{"compound": "a-SiO2 (4.1 OH/nm²)", "system": "reaction O-H* + Ru(PhEt)(Et-chd) → O-Ru(PhEt)(Et-chd·H)* (Ru(PhEt)(Et-chd) = (1-ethyl-1,4-cyclohexadiene)(ethylbenzene)ruthenium) at a full inhibitor layer of (dimethylamino)trimethylsilane (bound by SiMe3(NMe2) + H* → SiC3H9* + C2H7N; 2.8 per nm²), surface cell area 1.45 nm²", "method": "ωB97M-V//r²SCAN+rVV10", "remark": "not checked against measurements; a higher saddle may lie on the way; a spectator ligand has slipped on or left its metal; an unconfirmed saddle; one patch of a glass that a learned potential made; the slab has a lower form", "apparent barrier (transition state vs. separated reactants) [eV]": 2.91, "change in transition-state energy on inhibition, inhibited minus uninhibited, most favourable site on each surface [eV]": 3.85}